DFT results

Within ωB97M-V//ωB97X-D3(BJ), gaseous W(C2H4)(CO)5 (name: pentacarbonyl(ethylene)tungsten) is found to have a contribution of carbon 2p atomic orbitals to the molecular orbital holding the excess electron in the dissociated anion of 49 %, a contribution of oxygen 2p atomic orbitals to the molecular orbital holding the excess electron in the dissociated anion of 19 %, a contribution of tungsten 5d atomic orbitals to the molecular orbital holding the excess electron in the dissociated anion of 18 %, a fraction of the fragmented anion's excess-electron orbital lying outside the occupied free-atom shells of 7 % and a root-mean-square (RMS) radius of the attached electron's orbital in the fragmented anion of 2.3 Å.